Calculated properties

- orthorhombic LiNaCs2TeSe [No. 24]: r²SCAN direction-averaged hole mass mh (harmonic mean) 0.981 mₑ, highest Gamma-point phonon wavenumber of the calculated cell 269.8 cm-1, mixing enthalpy with respect to P-4m2 Cs2NaLiTe2 and P-4m2 Cs2NaLiSe2 11.47 meV/atom